Simulation summary

Q: What does PBEsol give for vacancy-assisted diffusion of substitutional Si on Ag sites in Ag (path: the lowest for long-range travel) (remark: a rival form or path lies close; this method missed its lab check)?
A: The activation volume for migration (positive when the barrier increases with pressure) is 2.8 Å^3, the strain derivative of the migration barrier for biaxial strain in the (111) plane (tensile positive), minimum over orientations is -33 meV/%, the highest slope of migration energy vs. tensile biaxial strain in the (111) plane among hop orientations is -13 meV/%, the minimum strain derivative of the migration barrier over orientations, uniaxial stress along [100] (tensile strain positive) is -31 meV/% and the maximum strain derivative of the migration barrier over orientations, uniaxial stress along [100] (tensile strain positive) is 11 meV/%.

Task: estimate the HSE06 on r2SCAN geometries result for an O atom (neighbours Ga at 1.91 Å (which has 5 O), Zn at 1.91 Å (4 O), Ga at 1.92 Å (4 O); 3.11 Å from the defect) at an O vacancy (charge +1; the missing O was bonded to 1 In, 1 Ga and 2 Zn; nearest metals Zn at 1.6 Å, Ga at 1.9 Å, Zn at 2.3 Å, In at 3.0 Å and Ga at 3.2 Å) in amorphous InGaZnO4 (remark: a learned potential made the glass; the structure isn't a minimum in HSE06; this form is never the stable one in HSE06).
Answer: s-like net spin within the atom's PAW radius 0.008 electrons and p contribution to the atom's net spin in its projector augmented-wave (PAW) sphere 0.090 electrons

Task: estimate the transition-state theory on rev-vdW-DF2//r2SCAN+rVV10 result for the reaction SiH4(g) → SiH3* + H* (dissociative adsorption) at the two atoms of one dimer (bare Si and bare Si) on clean Si(001)-2×1 with one C atom at the nearest top-layer site of the same type, not bonded to the site (2.36 nm² surface cell) (remark: r2SCAN+rVV10 missed its lab check on barriers).
Answer: log₁₀ of the first-order rate constant for reaction from the adsorbed state, in s⁻¹, at 800 °C 10.8

Q: What does RPBE on r2SCAN+rVV10 geometries give for one Sn atom on free-standing monolayer h-BN with a single B vacancy whose 3 rim atoms are replaced by O (remark: not checked against measurements; assumes that the spin changes freely)?
A: The through-plane migration barrier across the sheet from the landing site is 4.53 eV.

Q: What does r2SCAN + T-matrix and Boltzmann transport give for a Cl_As center in AlAs (charge +2, defect conc. 1E20 cm-3, w/o free-carrier scattering) (remark: this method missed its lab check on dopants that give free carriers; the defect's scattering is probably a little low; rough, as an atom is too loosely held to be harmonic)?
A: The κ_lat(200 K) is 29.5 W/m·K, the κ_lat(400 K) is 22.2 W/m·K and the κ_lat(600 K) is 17.3 W/m·K.

Task: estimate the r2SCAN-D4//ωB97X-D3(BJ) result for dissociative electron ionisation of an isolated Zn(NCO)2 molecule into Zn(NCO)⁺, neutral NCO and 2 outgoing electrons (remark: not checked against measurements).
Answer: thermochemical threshold at 0 K 13.28 eV

Q: What does r2SCAN+rVV10//PBE0-D3(BJ) give for the gas-phase reaction AlHF2 → AlF + HF (remark: the same calculation in ωB97M-V missed its lab check)?
A: The reaction enthalpy ΔrH at T = 298 K is 257.0 kJ/mol.

Task: estimate the r2SCAN-D4//ωB97X-D3(BJ) result for gaseous InFBr (name: bromofluoroindium) (remark: not checked against measurements).
Answer: IE_v 9.34 eV, adiabatic IP 8.43 eV, VEA 2.60 eV, adiabatic electron affinity EA_ad 3.13 eV and VDE (anion) 3.44 eV

Task: estimate the ωB97M-V/SMD//B3LYP-D4 result for the Si-N cleavage reaction in the SiN_x wet etch by aqueous H3PO4 (model cluster Si(NH2)2F-NHSiH3) (microsolvated by 4 extra waters, 1 mol/L etchant, associative route) (remark: this method missed its lab check; probably overstates the barrier, as another protonated group would leave first; ωB97M-V's Si-N barriers are far below those from measured etch rates).
Answer: gas-phase electronic energy term in the Gibbs free energy barrier ΔG‡ at 25 °C 58.9 kJ/mol, implicit solvation term in ΔG‡ (25 °C) -18.0 kJ/mol, ZPE correction to the activation free energy at 25 °C -4.0 kJ/mol, thermal contribution to the activation enthalpy (excluding zero-point energy) at 25 °C 1.0 kJ/mol and −TΔS contribution to ΔG‡ at 25 °C -3.3 kJ/mol

Q: What does r2SCAN+rVV10 give for a ferroelectric Pca2_1 Hf0.5Zr0.5O2(001) film sandwiched between Al(111) electrodes under short-circuit conditions (8 cation planes thick, ordered alloy, fcc Al strained to fit the film, abrupt single-domain model, polarization counted from cubic fluorite, at the interface that the polarization points toward) (remark: not checked against measurements; the electrode is strained by up to 6.9%)?
A: The d(outermost film cations–first electrode plane) is 2.45 angstrom, the out-of-plane buckling of the electrode's atomic layer adjacent to the film is 0.19 angstrom, the net Bader charge on the half of the electrode adjacent to the interface is 1.52 e/nm², the mean Bader charge q_Bader of the film's outermost O is -1.47 e and the height of the film's outermost O atom relative to its last cation plane is 0.48 angstrom.

Q: What does r2SCAN give for a V_O center in m-HfO2 (most stable geometry for each charge state) (remark: not checked against measurements)?
A: The lowest principal value of the force dipole tensor at defect charge q = 0 (positive when it dilates the crystal) is -2.7 eV, the median of the three elastic dipole tensor eigenvalues for the defect with charge 0 (positive when the crystal tends to expand) is -1.3 eV and the largest eigenvalue of the defect force-dipole tensor at charge 0 (positive when the defect expands the lattice) is -1.1 eV.

Task: estimate the r2SCAN + Landauer transport result for the asymmetric 52.2° Σ75 CSL boundary (3 -4 0)/(2 -11 10) decorated with carbon in NiAl (structure type CsCl) (lowest-energy configuration found, 3.25 solute atoms/nm²) (remark: this method missed its lab check on pure metals' clean boundaries; the solute changed the boundary's structure; may not be converged).
Answer: RA_doped − RA_clean 0.119 fΩ m², ASR (area-specific resistance) 0.841 fΩ m², electron reflection coefficient R (mean), (3 -4 0) side incidence 46.2 %, electron reflection coefficient R (mean), (2 -11 10) side incidence 46.7 % and G/A (Landauer) 0.5520 ×10¹⁵ S/m²

Q: What does rev-vdW-DF2 give for a single Ru adatom on β-Si3N4(0001) with 6.0 Si-H and 6.0 NH per nm² (reacted surface configurations included) (remark: the same calculation in r2SCAN+rVV10 missed its lab check; it reacts with the surface, and a lower structure may well be missing)?
A: The single-atom adsorption strength relative to the gas-phase atom (higher = more strongly bound) is 2.75 eV.

Task: estimate the r2SCAN ΔSCF on r2SCAN+rVV10 geometries result for a C atom (in CH3O; bonded to 3 H and O) of reacted SiPh(OMe)3 (split into C8H11O2Si (on O) and CH3O (on Si)) on dehydrated amorphous SiO2 surface exposing strained silicon atoms and bearing 1.4 free OH groups per square nanometer (surface concentration Γ = 0.69 nm⁻²) (remark: its lab check passed, but had no case like this; one small patch, and a learned potential made the glass; the surface is metastable, as it has a lower form; other products may be lower).
Answer: C 1s BE (vs. E_vac of the adsorbate-free surface, one-point calibration to experiment) 291.56 eV

Task: estimate the rev-vdW-DF2 on r2SCAN+rVV10 geometries result for one Ta atom on free-standing monolayer h-BN with a single B vacancy whose 3 rim atoms are replaced by O (remark: the same calculation in r2SCAN+rVV10 missed its lab check).
Answer: depth of the deepest binding site below the free-atom energy (positive if bound) 2.39 eV, ETS (through-sheet penetration, free atom = 0) -0.52 eV, energy at the global minimum site vs. adatom on the pristine sheet -1.72 eV and energy of the penetration transition state referenced to the adatom on the pristine sheet 0.15 eV

Q: What does DLPNO-CCSD(T)/CBS//B3LYP-D4 plus ωB97M-V/SMD solvation give for HF attack on a Si(OSiH3)F2-OSiH3 cluster representing SiO2 with Si–O bond rupture in aqueous medium (microsolvated by 3 extra waters, 1 mol/L etchant, associative route) (remark: this method missed its lab check)?
A: The free energy of the pre-reaction complex with respect to the isolated reactants at 25 °C is 28.8 kJ/mol, the relative Gibbs free energy of TS1 (Si-F bond forming and 2 H transfers, 25 °C, separated reactants set to zero) is 53.0 kJ/mol, the Gibbs free energy of the first intermediate (adduct) relative to the separated reactants at 25 °C is 31.5 kJ/mol, the ΔG(IM2) relative to isolated reactants (adduct, T = 25 °C) is 42.8 kJ/mol, the Gibbs free energy of TS3 (Si-O bond cleavage) relative to the separated reactants at 25 °C is 48.2 kJ/mol and the ΔG(separated reactants → product complex) at 25 °C is 38.7 kJ/mol.

Task: estimate the rev-vdW-DF2//r2SCAN+rVV10 result for the etch step *NbOCl + *Cl → NbOCl2(g) (the Nb is an adatom, and takes Cl from the terrace) on Nb(110) with a terrace Cl coverage of 0.8 nm⁻² (1.23 nm² surface cell) (remark: not checked against measurements; the saddle may be that of another motion).
Answer: activation energy Ea 0.45 eV and activation energy of the reverse reaction, measured from an intermediate 0.33 eV

Task: estimate the HSE06 result for a Fe_Al center in Al3YN4 (Cm, No. 8) (ordered-alloy cell, site 2a, N coordination number 4, mean interatomic distance to these N atoms 1.96 Å) (remark: this method missed its lab check).
Answer: lowest thermodynamically stable charge state -1 e

Q: What does HSE06 give for Cu on Zn's site next to a vacancy of Zn in wurtzite ZnO (P63mc) (charge +1, spin 2, about C1 symmetry) (remark: the ground state is unsure; sensitive to the k-mesh)?
A: The combined contribution of all copper atoms to the net spin magnetisation is 0.99 electrons, the combined contribution of all oxygen atoms to the net spin magnetisation is 2.95 electrons and the combined contribution of all zinc atoms to the net spin magnetisation is 0.06 electrons.

Q: What does rev-vdW-DF2 give for CH3N(CH2)CH2/Ni(111)?
A: The shortest C–Ni bond length between adsorbate and surface is 1.96 angstrom, the shortest N–Ni bond length between adsorbate and surface is 1.95 angstrom and the max. C-N bond length (adsorbate) is 1.48 angstrom.

Q: What does ωB97M-V without VV10//ωB97X-D3(BJ) give for gaseous Ga(CH2SiMe3)Cl2 (name: dichloro(trimethylsilylmethyl)gallium)?
A: The magnitude of the dipole moment is 3.46 D.

Task: estimate the r2SCAN+rVV10 result for Pca2₁ Hf0.5Zr0.5O2 ((001) film, -2% biaxial strain, Hf16Zr16O64 SQS cell, homogeneous polarization switching with polar and spacer layers interchanged) (remark: this method missed its lab check; real films switch at far lower fields).
Answer: intrinsic Ec from the steepest slope of the path (forward) 16.1 MV/cm and Ec (intrinsic, max. path slope, backward) 16.1 MV/cm

Task: estimate the ωB97M-V//PBE0-D3(BJ) result for gaseous InMe2.
Answer: ground-state 2S+1 2

Q: What does CCSD(T)//ωB97X-D3(BJ) give for the gas-phase ion-pair formation e⁻ + TeCl(SMe) → Te(SMe)⁺ + Cl⁻ + e⁻ (remark: not checked against measurements; a ground state's spin is unsure)?
A: The thermochemical threshold at 0 K is 7.25 eV.